formula  symmetry  theory  mixing energy relative to ZnS and CdS in the F-43m structure [meV atom⁻¹]  Voigt–Reuss–Hill shear modulus [GPa]  E_Hill [GPa]  ν (Hill average)  polycrystalline longitudinal elastic wave velocity v_l [km/s]  transverse acoustic velocity v_T in polycrystalline form [km/s]
CdZnS₂  P-4m2  PBEsol+D3(BJ)  14.22  19.91  54.62  0.372  4.572  2.067